Calculated properties

We ran r²SCAN+rVV10 on the (011) surface of SbSeS5 (space group P1) and found that its specific surface energy is 0.14 J/m^2.
We ran DFT (r2SCAN) on MnCo2 (space group I4/mmm) and found that its net magnetic moment μ is 2.37 μB/atom.
We ran r²SCAN+U on O3-NaCoO2 (space group R-3m) and found that its calculated smallest valence-to-conduction band separation at the same k-point is 2.88 eV.
We ran hybrid DFT (HSE06) on Cs2Pb2O3 (space group R-3m) and found that its calculated band gap is 2.09 eV.
We ran rev-vdW-DF2 on Hf2N (space group R-3m) and found that its volume is 15.4 Å^3/atom.
When LaBS3 (space group Pna21) is calculated with DFT (r2SCAN), the bulk modulus B_0 is 55 GPa.
When LaScNb6O12 (space group P-31m) is calculated with r²SCANh, the ion-clamped dielectric constant is 8.43, the lowest zone-center optical phonon frequency is 75 1/cm and the highest zone-centre phonon wavenumber with the longitudinal-optical (LO) correction is 731 1/cm.
We ran DFT (r2SCAN) on the (110) surface of BeSiB2As4 (space group I-4) (remark: may be polar) and found that its specific surface energy is 1.22 J/m^2.
When the (31-1) surface of Ca2Ti3O8 (space group C2/m) is calculated with DFT (r2SCAN), the specific surface energy is 0.74 J/m^2.
When the (102) surface of AgAlTe2 (space group I-42d) is calculated with r²SCAN+rVV10, the specific surface energy is 0.48 J/m^2.
When the (100) surface of Tl2Sb2O(PO4)2 (space group P21212) is calculated with DFT (r2SCAN), the specific surface energy is 0.20 J/m^2.
When Al3SiCN3 (space group Pmn21) is calculated with DFT (r2SCAN), the E_f is -1.18 eV per atom.
When the (10-1) surface of La2Si2As2P3H (space group P21) is calculated with DFT (r2SCAN), the specific surface energy is 0.67 J/m^2.
When Pt3HfS8 (space group P-3m1) is calculated with r²SCAN+rVV10, the bulk modulus B_0 is 42 GPa.
When SbTe2 (space group C2/m) is calculated with r²SCAN+rVV10, the net magnetic moment μ is 0.00 μB/atom.
When ZnSb2 (space group P21/c) is calculated with r²SCAN+rVV10, the calculated band gap is 0.54 eV.
We ran r²SCAN's bands fitted to HSE06's (with spin-orbit coupling) on ordered In2Ga2Ge0.5Si0.5Te4 (space group P-4) (temperature: 600, bands: hse06, carriers: electrons, doping: 19) and found that its electronic band gap used (HSE06 hybrid functional, spin-orbit effects included) is 1.36 eV.
When Ra2BaCoO4(O2) (space group C2/c) is calculated with r²SCAN+U, the net magnetic moment μ is 0.00 μB/atom.
We ran DFT (r2SCAN) on the (100) surface of CsZr2Ti3NbO13 (space group P21/m) and found that its specific surface energy is 0.19 J/m^2.
We ran r²SCAN+U on LiCu2VO4 (space group I-42m) and found that its density is 4.58 g/cc and its energy above the convex hull of competing phases is 10 meV/atom.
We ran r²SCAN+U on Ni3MnSc4O12 (space group P-1) and found that its net magnetic moment μ is 0.35 μB/atom.
When CdIn (space group I41/a) is calculated with DFT (r2SCAN), the E_p,mid/E_p,max of the three principal plasma energies is 0.85, the integrated solar absorptance A_sol of an optically flat surface is 18 %, the light transmittance τ_v of a layer of thickness 10 nm under daylight illumination is 17 %, the Q_LSP (−ε′/ε″) at 633 nm is 1.25, the 633 nm reflectivity is 80 % and the reflectance contrast between polarisations at 633 nm is 4 points.
We ran HSEsol on IrSiTe (space group Pbca) and found that its calculated band gap is 0.99 eV.
We ran DFT (r2SCAN) on CaSn2O5 (space group Cmcm) and found that its calculated band gap is 2.27 eV.
When the (001) surface of CsSbO3 (space group C2/m) is calculated with DFT (r2SCAN), the IP is 3.87 eV.
We ran r²SCAN+rVV10 on ordered MgIn0.25Ga0.75SbSe (space group P3m1) and found that its bulk modulus B_0 is 50 GPa.
We ran DFT (r2SCAN) on Zr3B2N2 (space group R3m) and found that its net magnetic moment μ is 0.00 μB/atom.
When Zn4PdO5 (space group P42/mmc) (temperature: 300, grain: 20) is calculated with DFT (r2SCAN), the maximum directional lattice thermal conductivity at 300 K from the Boltzmann transport equation with r2SCAN is 32.51 W/m·K, the isotopically pure average lattice thermal conductivity at 300 K (r2SCAN, BTE) is 29.74 W/m·K, the four-phonon contribution to the total scattering rate of heat-carrying phonons at 300 K (BTE, r2SCAN) is 11.1 %, the mean free path above which phonons carry half of the heat at 300 K (Boltzmann transport, r²SCAN) is 73.4 nm, the a-axis lattice thermal conductivity at 300 K (r2SCAN, phonon BTE) is 32.51 W/m·K and the r2SCAN lattice thermal conductivity κ_L in the b direction at 300 K from the phonon Boltzmann equation is 32.51 W/m·K.
We ran HSE06+D3 on Ca2MgH6 (space group P-3m1) and found that its calculated smallest valence-to-conduction band separation at the same k-point is 3.40 eV and its density is 1.82 g/cc.
We ran r²SCAN+rVV10 on the (01-15) surface of TlCu3In6GeTe13 (space group R3) (remark: may be polar) and found that its specific surface energy is 0.48 J/m^2.
We ran DFT (r2SCAN) on Ca2Th4P5 (space group I4/mmm) and found that its E_f is -1.51 eV per atom.
When TiRu3O8 (space group P21/c) is calculated with DFT (r2SCAN), the bulk modulus B_0 is 258 GPa.